compound & space group & theory & result & lab value \\
\hline
Y12Co6Te & Im-3 & PBEsol+DMFT at 600 K with a fixed double counting, paramagnetic & calculated paramagnetic-phase band gap from dynamical mean-field theory 0.0 eV; DMFT quasiparticle mass enhancement m*/m$_{b}$ 1.17; γ per formula unit (DMFT) 43.0 mJ/(mol K²); maximum DMFT instantaneous local moment √⟨m_z²⟩ 1.42 μB; largest long-lived local moment along one axis in paramagnetic DMFT 0.16 μB & - \\
hexagonal BFe$_{6}$Ga$_{2}$ & #189 & r2SCAN with spin-orbit coupling, self-consistent & self-consistent r2SCAN magnetocrystalline anisotropy constant K 1.389 MJ/m³; self-consistent r2SCAN magnetic anisotropy energy per magnetic atom 0.151 meV & - \\
tetragonal InKTe$_{2}$ & #140 & r2SCAN+rVV10 & density 5.01 g/cm3; energy above the convex hull of competing phases -93 meV per atom; cohesion energy 3.03 eV/atom & - \\
CoSeO4·5H2O(01-1) surface & P-1 & r2SCAN+rVV10 & surface energy σ 0.32 J/m² & - \\
triclinic Li$_{6}$Nb$_{2}$O$_{7}$ & #2 & hybrid DFT (HSE06) & calculated minimum direct energy gap 1.45 eV & - \\
hexagonal CoNb$_{3}$S$_{6}$ & #182 & r2SCAN+rVV10 & density 5.12 g/cm3; energy above the convex hull of competing phases -13 meV per atom; cohesion energy 5.60 eV/atom; D(E$_{F}$) 0.37 per eV per atom & density = 5.14 g/cm³ (X-ray) \\
cubic ClLi$_{3}$O & #221 & DFT (r2SCAN) & shear modulus 44 GPa; Young's modulus of elasticity 104 GPa & - \\
tetragonal MoNTa & #129 & PBEsol+DMFT at 600 K, paramagnetic & DMFT quasiparticle mass enhancement m*/m$_{b}$ 1.05; γ per formula unit (DMFT) 1.8 mJ/(mol K²); instantaneous local moment (DFT+DMFT) 1.707 μB; DMFT local moment m$_{loc}$ on long timescales 0.02 μB; calculated paramagnetic-phase band gap from dynamical mean-field theory 0.0 eV & - \\